Calculations on neutral v_O (site 7 of 7) in Gd2CuS2Te2O14 (space group P-1) (42 atoms per supercell) with DD-RSH-CAM yield a calculated E_gap (HOMO-LUMO) of 6.462 eV, a total spin magnetic moment of the cell of 30 μB and a largest local spin magnetic moment μ_spin of 6.988 μB.
With HSE06, we obtain for HfTe5 (space group Cmcm) a calculated E_gap (HOMO-LUMO) of 0.022 eV.
With TM, we obtain for Rh_S (site 1 of 3) in V5S8 (space group C2/m) (substituted fraction x = 1/16) (remark: doubtful) a calculated E_gap (HOMO-LUMO) of 0.000 eV.
Calculations on Pt_Bi (next to 3 S) in Bi3Te2S (space group P-3m1) (substituted fraction x = 1/18) with HSE06 yield a calculated E_gap (HOMO-LUMO) of 0.000 eV.
With HSE06, we obtain for Ag substituting for Cd in Cd2Sn2AsSb3 (space group C2) (1 in 8) a calculated E_gap (HOMO-LUMO) of 0.000 eV.
Calculations on Ge_Ga (site 2 of 5) in In2Ga5As2Sb5 (space group P1) (substituted fraction x = 1/10) with HSE06 yield a calculated E_gap (HOMO-LUMO) of 0.000 eV.
With r2SCAN, we obtain for neutral v_Ge in LaGaGe (space group P3m1) (24 atoms per supercell) a calculated E_gap (HOMO-LUMO) of 0.000 eV.
Calculations on neutral As_i in Al2PAs (space group P3m1) (64 atoms per supercell) with LDA yield a calculated E_gap (HOMO-LUMO) of 0.000 eV.